## VSi₂ (vanadium silicide) [P6₂22], He interstitial, other low-energy He site, coordination shell 2 V + 2 Si, distance to nearest ideal Si position 1.50 Å
RPBE on rescaled r2SCAN geometries results
remark: not checked against measurements
energy relative to the most stable r2SCAN site (He with 1 V and 2 Si neighbors) excluding zero-point energy: 0.07 eV

## aqueous [WCl5(H2O)]⁻, octahedral, triplet
ωB97M-V/SMD//B3LYP-D4 with no outer waters results
remark: a species may have a lower form
ε_HOMO: -8.111 eV
ε_LUMO (orbital may be diffuse): -1.275 eV
continuum-model energy of solvation: -229.6 kJ/mol
μ (center-of-mass origin): 9.17 D

## amorphous oxide with a metal composition of In:Ga:Zn = 1:1:2, In atom (bonded to 5 O at 2.08 to 2.29 Å), defect-free quenched configuration #8
r²SCAN results
remark: such values missed their lab check, which had only other elements; a learned potential made the glass
¹¹⁵In NMR quadrupolar coupling parameter C_Q: 242 MHz
EFG asymmetry parameter η: 0.60

## intermediate that forms as the HF₂⁻ ion splits the Ga–N bond of an aqueous Ga(NH₂)₂(NH₃)-NHGa(NH₂)₂(NH₃) cluster used to model GaN, 3 further explicit waters, etchant at 1 mol/L, a path on which the metal first binds the new group; at this point: with the bond whole and a new group other than water on the metal
B3LYP-D4/C-PCM results
Ga-N bond distance (bond to the leaving group): 2.066 Å

## hexagonal GaN, As atom occupying a N lattice site, neutral charge state
PBEsol (partly with r2SCAN force constants) + T-matrix results
remark: not checked against measurements
frequency of the lowest phonon-scattering resonance, sharp or broad, determined from scattering phase shifts: 3.3 THz

## monoclinic ZrO2 [P21/c], Si on Zr's site next to Y on Zr's site, charge 0, spin 1/2, about C1 symmetry, nucleus: Zr with 7 O at 2.05 to 2.22 Å, 2.19 Å from the atom with the most spin
PBEsol on HSE06 geometries results
remark: a lower, rearranged state exists
Voronoi atomic spin population ρ: -0.011 electrons

## an extra Ru atom in amorphous GeSe, charge 0, mean over cells' lowest sites
DD-PBE0 on r2SCAN geometries results
remark: not checked against measurements; a learned potential made the glass
solution energy relative to a free Ru atom: -6.66 eV

## solid Cr(C7H5F3)(CO)3 (C7H5F3 has SMILES FC(F)(F)c1ccccc1), 4 formula units per primitive cell of the P21/c molecular crystal
r2SCAN-D4//rev-vdW-DF2 results
remark: the same calculation in rev-vdW-DF2 missed its lab check on differences between like compounds; melting and decomposition are ignored; this method overstates metal-organics' vapor pressures, on average over tenfold; a free molecule wasn't fully relaxed; a very soft mode may overstate the entropy and pressure
log10 VP (Pa, 25 °C): 0.2
log10 VP (Pa, 75 °C): 2.5
log10 VP (Pa, 125 °C): 4.3
solid–vapour equilibrium temperature at 1 Torr: 338 K